Task: estimate the DFT-r2SCAN result for Bi3Np (I4/mmm, No. 139).
Answer: atomic volume 30.4 Å^3/atom

Q: What does r²SCAN+rVV10 give for AlZnON (Pmc2_1, No. 26)?
A: The net spin moment is 0.00 μ_B/atom.